Calculations on Cu2Al2Se3S (C2) with r²SCAN+rVV10 yield a net spin moment of 0.00 μ_B/atom.
With PBEsol, we obtain for the (110) face of Ni8Si (No. 139) an E_surf of 2.56 J/m2.